First-principles data

| Formula | Symmetry | System | Functional | Remark | Result |
|---|---|---|---|---|---|
| sapphire (alumina) | - | defect pair of nitrogen at the oxygen position and carbon at the aluminum position, charge -1, spin 1/2, about C1 symmetry, nucleus: Al with 6 O at 1.75 to 2.13 Å, 3.12 Å from the atom with the most spin | r²SCAN on HSE06 geometries | this charge is never the stable one; the isotropic part lacks core polarization | isotropic ²⁷Al hyperfine coupling a 20.3 MHz; axial ²⁷Al hyperfine coupling b (A∥ = a + 2b) 1.47 MHz |
| a-SiO₂ with a surface OH coverage of 4.1 per nm² | - | SiH4 adsorbed, 1.45 nm² supercell | optB88-vdW//r²SCAN+rVV10 | not checked against measurements; one patch of a glass that a learned potential made; the slab has a lower form | molecular adsorption energy (negative if bound) -0.44 eV |
| pristine Ir(111) surface | - | reaction CoCp(CO)2 → Co(C5H5)(CO)* + CO* (dissociative adsorption), 1.02 nm² surface cell | RPBE//r²SCAN+rVV10 | not checked against measurements | reaction energy (from the separated reactants to the product, at the best site found) -1.38 eV |
| reaction Ru(dmpd)* + O* → Ru(CH3C(CH2)CHC(CH2)CH2)* + OH* on Ru(10-15) | - | dmpd: 2,4-dimethylpentadienyl | RPBE//rev-vdW-DF2 | - | activation barrier from the separately adsorbed reactants 1.82 eV |
| CH₂CNHCH₂* on Rh(111) | - | - | r²SCAN+rVV10//rev-vdW-DF2 | the same calculation in rev-vdW-DF2 missed its lab check; the slab's lower magnetic state isn't used | formation energy (against CH4(g), NH3(g) and H2(g)) 2.75 eV |
| gaseous ReO3F | - | name: fluorotrioxorhenium | ωB97M-V//ωB97X-D3(BJ) | - | change in the cation's energy on relaxing from the neutral's geometry -0.35 eV; change in the anion's energy on relaxing from the neutral's geometry -0.74 eV |
| the reaction CH3NC(CH3)NCH2* → CH3NC(CH3)NCH* + H* on Al/Rh-terminated RhAl(110) | - | - | rev-vdW-DF2 | this method missed its lab check | activation barrier from the adsorbed reactant 0.71 eV; energy of the transition state relative to the gas-phase reactant -1.89 eV |
| tantalum nitride (TaN) | P6̄2m, #189 | Fᵢ diffusion, along the migration path, F displaces a host N atom and occupies its site | PBEsol on rescaled r²SCAN geometries | not checked against measurements; a lower path may have been missed | migration barrier for diffusion in three dimensions (without zero-point energy) 4.41 eV; migration barrier for diffusion in three dimensions (with zero-point energy from r2SCAN) 4.40 eV |
| wurtzite cadmium selenide | P6₃mc, #186 | yttrium at the cadmium position | DD-RSH-CAM | - | distance from the Y atom to its nearest neighbour, Se (charge +1) 2.70 Å; displacement of the Y atom from the lattice site (charge +1) 0.06 Å |
| a-In–Ga–Zn–O with cation ratio In:Ga:Zn = 10:1:1 | - | O atom (bonded to 3 In and 1 Ga at 1.89 to 2.33 Å), quenched structure 1, no defects | HSE06 on r²SCAN geometries | such values missed their lab check; a learned potential made the glass | quadrupole coupling C_Q of ¹⁷O -2.41 MHz |
| dimerized Si(100)-(2×1) surface saturated with one H atom per dimer atom | - | SiH2I2 adsorbed, 1.18 nm² supercell, gas pressure 10 Pa | transition-state theory on ωB97M-V//r²SCAN+rVV10 | not checked against measurements | log10 of the equilibrium fractional coverage by the intact molecule, ignoring reactions (250 °C) -9.0 |
| gaseous TiCl3(OCH2CF3) | - | name: trichloro(2,2,2-trifluoroethoxo)titanium | ωB97M-V//ωB97X-D3(BJ) | - | Cl 3p share of the orbital emptied by vertical ionization 100 %; root-mean-square radius of the orbital emptied by vertical ionization 2.3 Å |
| amorphous In-Ga oxide (In:Ga = 1:1) | - | O atom (neighbours Ga at 1.83 Å (which has 3 O), In at 2.15 Å (5 O), In at 2.20 Å (6 O); 2.89 Å from the defect) at an O vacancy (charge +1; the missing O was bonded to 3 Ga; nearest metals Ga at 1.9 Å, Ga at 2.2 Å, Ga at 2.2 Å, Ga at 3.3 Å and In at 3.3 Å) | LAK on r²SCAN geometries | a learned potential made the glass; it may ionize in a larger cell; this form is never the stable one in HSE06 | net s spin on the atom (in its PAW sphere) 0.006 electrons; net p spin on the atom (in its PAW sphere) 0.041 electrons |
| amorphous InGaZnO4 (cooled at 3 K/ps) | - | Ga atom (bonded to 4 O; 2.03 Å from the defect) at an O vacancy holding one H (charge +1; as H on metal; the missing O was bonded to 1 In and 2 Ga; nearest metals Ga at 1.5 Å, Ga at 2.0 Å, In at 2.5 Å, In at 3.2 Å and Ga at 3.6 Å) | r2SCAN | such values missed their lab check; a learned potential made the glass; includes a lasting rearrangement of the glass | quadrupole coupling C_Q of ⁷¹Ga 17.9 MHz; field-gradient asymmetry η 0.62 |
| gas-phase reaction [MoEt5]2 → 2 MoEt5 | - | - | PBE0-D3(BJ) | not checked against measurements; a ground state's spin is unsure; the dimer is a loose pair | dissociation enthalpy at 298 K 29.8 kJ/mol; reaction entropy at 298 K and 1 bar 192 J/(mol K) |
| isolated neutral Nb–Rh atom pair | - | lowest state found, head-on (180° c.m. scattering), c.m. energies | scalar-relativistic LDA | not checked against measurements | distance of closest approach (at 1000 eV) 0.678 Å; distance of closest approach (at 3000 eV) 0.4804 Å |
| the aqueous equilibrium [HfCl3(OH)3]²⁻ + Cl⁻ + H⁺ ⇌ [HfCl4(OH)2]²⁻ + H2O | - | - | ωB97M-V/C-PCM//B3LYP-D4 with no outer waters and a literature proton hydration energy | not checked against measurements, and ωB97M-V/SMD's mean absolute error on binding constants is 8.1 log units | log10 of the equilibrium constant at 25 °C 5.5 |
| a-In–Ga–Zn–O with cation ratio In:Ga:Zn = 1:1:4 | - | Zn atom (neighbours O at 1.90, 2.00, 2.01, 2.10 and 2.49 Å; nearest metal Zn at 2.77 Å; 4.0 Å from the defect) at an O vacancy (charge +1; the missing O was bonded to 2 Ga and 1 Zn; nearest metals Ga at 1.6 Å, Zn at 1.8 Å, Ga at 2.0 Å, Ga at 3.3 Å and Ga at 3.4 Å) | LAK on r²SCAN geometries | not checked against measurements; a learned potential made the glass; it may ionize in a larger cell; the isotropic part lacks core polarization; this form is never the stable one in HSE06 | isotropic ⁶⁷Zn hyperfine coupling 22.0 MHz; principal ⁶⁷Zn hyperfine value (smallest in size) 21.3 MHz; principal ⁶⁷Zn hyperfine value (middle in size) 21.4 MHz; principal ⁶⁷Zn hyperfine value (largest in size) 23.4 MHz |
| AlN(10-10), with one OH on each top Al and one H on each top N, after adsorbing 4.3 HF per nm² | - | reaction HF(g) → HF(surface, split or whole), 0.93 nm² surface cell | HSE06//r²SCAN+rVV10 | not checked against measurements; a rebuilt layer, which a real surface needn't reach; the starting surface has a lower form | mean reaction energy (from zero up to this coverage) -2.02 eV; mean reaction energy (from 2.2 per nm² up to this coverage) -2.17 eV |
| one Y atom on a free-standing 1H-MoS₂ monolayer with a top-bottom S vacancy pair at the closest possible separation | - | - | rev-vdW-DF2 on r²SCAN+rVV10 geometries | the same calculation in r2SCAN+rVV10 missed its lab check | binding energy (at its deepest site, against the free atom, positive if bound) 5.19 eV; energy relative to the free atom (at the transition state for passing through) -0.25 eV; energy relative to an adatom on the pristine sheet (at its deepest site) -2.66 eV; energy relative to an adatom on the pristine sheet (at the transition state for passing through) 2.29 eV |
| Pca2₁ Hf₀.₅Zr₀.₅O₂ with 6.25% Nb on cation sites and 3.12% N on anion sites | - | zero stress, single Hf₁₅Zr₁₅Nb₂O₆₂N₂ SQS, single domain, axis 1 ∥ long axis, axis 3 ∥ P (fluorite reference) | LDA | not checked against measurements | piezoelectric constant e33 -1.57 C/m²; piezoelectric constant e31 -1.47 C/m²; piezoelectric constant e32 -1.65 C/m²; piezoelectric constant e15 -0.25 C/m²; piezoelectric constant e24 0.82 C/m² |
| tungsten cluster (n = 4) on a bare TiC(100) substrate | - | lowest-energy isomer identified, without surface reaction | RPBE | the same calculation in r2SCAN+rVV10 missed its lab check; rests on an intact structure that is metastable against reacting with the surface | energy to detach one atom as an isolated adatom 2.67 eV |
| gaseous Ge(vinyl)2 | - | name: divinylgermanium | binary-encounter-Bethe (BEB) theory on Hartree-Fock orbitals with an ωB97M-V threshold | not checked against measurements | total electron-impact ionization cross section at 70 eV 13.6 Å²; total electron-impact ionization cross section at 100 eV 12.9 Å²; total electron-impact ionization cross section at 200 eV 9.85 Å²; total electron-impact ionization cross section at 500 eV 5.62 Å²; total electron-impact ionization cross section at 1000 eV 3.37 Å² |
| gas-phase reaction VCl3(OH) → VCl3 + OH | - | - | r²SCAN-D4//PBE0-D3(BJ) | not checked against measurements | bond dissociation enthalpy at 298 K 379.2 kJ/mol |